{"formula": "tetragonal Pb4As2O", "sg": "I4/mmm", "xc": "PBEsol", "remark": "without LO-TO splitting", "highest zone-center phonon [cm-1]": 190}
{"formula": "orthorhombic Gd3Pd2Si3", "sg": "Cmcm", "xc": "PBE+U", "volume [Å³/atom]": 20}
{"formula": "tetragonal BaCu2PCl", "sg": "I4mm", "xc": "PBE", "calculated band gap [eV]": 0.0}
{"formula": "HfTiAs2Br2", "case": "sheet, +2% biaxial strain in its plane", "xc": "PBE", "energy relative to the unstrained cell [meV/atom]": 5.522, "mean in-plane stress, positive in tension [N/m]": 1.173}
{"formula": "rutile HfO2", "sg": "P42/mnm", "case": "+3% uniaxial strain along [110]", "xc": "GLLB-SC", "electron effective mass [m_e]": 0.83}
{"formula": "tetragonal YTiGe", "sg": "P4/nmm", "case": "+2.4% biaxial strain in the (001) plane", "xc": "LDA", "density of states within about 0.2 eV of the Fermi level [states/eV per atom]": 1.101}
{"formula": "rhombohedral MgGeN2", "sg": "R3m", "xc": "MACE-MPA-0+D3(BJ) (machine-learned potential)", "formation energy [eV/atom]": -0.5}
{"formula": "tetragonal Ni2Si5", "sg": "P4/mmm", "xc": "MACE-MPA-0 (machine-learned potential)", "formation energy [eV/atom]": -0.1}
{"formula": "tetragonal BaSr2Sn3O9", "sg": "P4/mmm", "case": "+3% biaxial strain in the (001) plane", "xc": "PBEsol+D3", "calculated smallest direct gap [eV]": 1.349}
{"formula": "hexagonal WSSe", "sg": "P-6m2", "case": "+2% biaxial strain in the (0001) plane, other dimensions held", "xc": "PBE+D3(BJ)", "electron effective mass [m_e]": 0.42}
{"formula": "triclinic SnGeSi6", "sg": "P1", "xc": "PBE0@PBE", "calculated band gap [eV]": 1.4}
{"formula": "tetragonal K3Fe2NiF9", "sg": "P4/mmm", "xc": "r2SCAN", "magnetic moment [μB/atom]": 0.4}
{"formula": "MgZnSc4O8", "sg": "F-43m", "xc": "PBE", "hole mass (harmonic mean over directions) [m_e]": 1.106}
{"formula": "Ga6As", "sg": "R-3m", "xc": "BLYP", "volume [Å³/atom]": 27}
{"formula": "hexagonal KLiS2", "sg": "P63/mmc", "xc": "PBEsol", "formation energy [eV/atom]": -0.8}
{"formula": "tetragonal ZnCu3S4", "sg": "P4mm", "case": "on the lattice of CdCu3S4", "xc": "LDA", "calculated band gap [eV]": 0.0}
{"formula": "AgIn", "sg": "P-6m2", "case": "+4.5% biaxial strain in the (0001) plane, other dimensions held", "xc": "WC+SOC", "density of states within about 0.2 eV of the Fermi level [states/eV per atom]": 0.329, "mean Fermi velocity [10⁵ m/s]": 11.08}
{"formula": "cubic CoCu3", "sg": "Fm-3m", "xc": "PBE", "volume [Å³/atom]": 12}
{"formula": "PbHgSSe", "sg": "R3m", "xc": "PBEsol", "density [g/cm³]": 6.896, "mean distance to the nearest neighbour [Å]": 2.672, "lattice constant a [Å]": 4.219, "lattice constant c [Å]": 24.32, "mean distance from the Pb site to its 4 nearest neighbours [Å]": 2.929}
{"formula": "Pb2NbZrO6", "sg": "P4/mmm", "case": "on the lattice of Pb2NbTiO6", "xc": "PBE", "mean distance to the nearest neighbour [Å]": 2.167, "mean distance from the Zr site to its 6 nearest neighbours [Å]": 2.030}
{"formula": "tetragonal HfCo4Cd8", "sg": "I4/mmm", "xc": "PBE", "volume [Å³/atom]": 18}
{"formula": "NiS", "sg": "Fm-3m", "case": "-1% biaxial strain in the (001) plane", "xc": "PBEsol", "mean Fermi velocity [10⁵ m/s]": 7.105, "energy relative to the unstrained cell [meV/atom]": 2.928, "mean in-plane stress, positive in tension [GPa]": -3.628}
{"formula": "monoclinic Ga3AlP4", "sg": "Cm", "xc": "SevenNet-0 (machine-learned potential)", "volume [Å³/atom]": 21}
{"formula": "orthorhombic RuCoPtSi6", "sg": "Imm2", "xc": "AM05", "density of states within about 0.2 eV of the Fermi level [states/eV per atom]": 0.212}